DFT results

Compound & Space group & System & Functional & Remark & Electron work function [eV] \\
\hline
antimony phosphide & R3m, #160 & freestanding sheet, 3 monolayers & rVV10 & doubtful & 4.0 \\
Ga$_{2}$InN$_{2}$As & Imm2, #44 & (1 0 0) facet, d$_{slab}$ = 6.9 Å & DFT (PBEsol) & doubtful & 4.4 \\
Al$_{3}$CoTa$_{2}$ & P6$_{3}$/mmc, #194 & (10$\bar{1}$0) facet, d$_{slab}$ = 13.2 Å & SG4 & - & 4.0 \\
RhMg$_{2}$ & - & (110)-cut slab, thickness of about 11 Å, with substitution of the outermost Mg by Al & r2SCAN meta-GGA & - & 4.6 \\
Ta4WSe10 & Cm & sheet, 2 layers & r2SCAN+D3(BJ) & - & 5.4 \\
Ga$_{2}$InAu$_{4}$ & R$\bar{3}$m, #166 & (10$\bar{1}$1) facet, d$_{slab}$ = 10.9 Å & r2SCAN meta-GGA & - & 4.5 \\
Zr4NS & - & (110) film, about 8 Å thick ({100} on the underlying tetragonal axes), with Se for the outermost S & HISS+SOC & - & 3.0 \\
ZnPt$_{2}$Rh & R$\bar{3}$m, #166 & (10$\bar{1}$0) facet, d$_{slab}$ = 7.9 Å & r2SCAN+D3(BJ) & - & 5.0 \\
CuY$_{6}$Se$_{3}$S$_{2}$ & C2/m, #12 & (0 1 0) facet, d$_{slab}$ = 11.9 Å & DFT (PBEsol) & - & 2.8 \\
Ga$_{4}$CuAg & P4/mmm, #123 & (1 0 1) facet, d$_{slab}$ = 6.8 Å & EV93 & doubtful: the cells may differ in a second way, such as a distortion that only some of them made, so their differences needn't come from the stated change & 3.7 \\
GaIn$_{2}$Ba & Amm2, #38 & (0 1 0) facet, d$_{slab}$ = 12.6 Å & r2SCAN+SOC & - & 3.4 \\
Y5IrZn4 & P4/mmm & (110) surface, 7.4 Å film & r2SCAN meta-GGA & - & 3.6 \\
Fe3Pt2Ni & P4/mmm & (110) surface, 7.5 Å film & DFT-LDA & - & 4.9 \\
AlCrTaC & P6$_{3}$mc, #186 & (10$\bar{1}$0) facet, d$_{slab}$ = 12.9 Å & AM05 & doubtful & 3.8 \\
Hf3Si & I-4 & (110) surface, 7.6 Å film & DFT (PBEsol) & - & 3.5 \\
IrCuZnGa & I-4m2 & (100) surface, 7.6 Å film & r2SCAN meta-GGA & - & 4.5 \\
Sc5GeTe5 & C2/m & (100) surface, 12.1 Å film & HSE06 hybrid DFT & - & 3.9 \\
PtScMg & Pnma, #62 & (0 0 1) facet, d$_{slab}$ = 12.4 Å & HISS & - & 3.4 \\
InNbZr$_{2}$ & P4/mmm, #123 & (1 1 0) facet, d$_{slab}$ = 12.4 Å & HSE12s+SOC & - & 4.3 \\
InCu$_{2}$Sc$_{2}$ & P4/mbm, #127 & (1 0 0) facet, d$_{slab}$ = 10.7 Å & r2SCAN+D3(BJ)+SOC & - & 3.5 \\
GaAg$_{2}$Y$_{8}$ & C2/m, #12 & (1 0 0) facet, d$_{slab}$ = 8.4 Å & DFT (PBEsol) & - & 3.3 \\
CuNiCa$_{2}$ & R3m, #160 & (11$\bar{2}$0) facet, d$_{slab}$ = 8.1 Å & DFT (PBEsol) & - & 3.1 \\
RhTi$_{2}$ & I4/mmm, #139 & (1 1 0) facet, d$_{slab}$ = 6.4 Å & r2SCAN+D3(BJ)-ATM & - & 4.2 \\
Pt3Pd2Ga & C2/m & (010) surface, 4.2 Å film & r2SCAN meta-GGA & - & 5.0 \\